DFT results

r2SCAN+rVV10 gives a surface O atom (bonded to Si, and to Sb of the adsorbate; 0.3 Å below the adsorbate-free surface's top heavy atom) beside the adsorbed product of the step O-Sb(OEt)2* + H2O → O-Sb(OH)(OEt)* + EtOH (earlier: Sb(OEt)3 binds at O-H and loses OEt as EtOH) on α-cristobalite SiO2(101) with 4.9 single silanols per nm² (coverage 0.61 per nm²) (remark: the product may have lower forms) a d(O–Si) of 1.61 angstrom and a length of the O-Sb bond to the adsorbed species of 1.93 angstrom.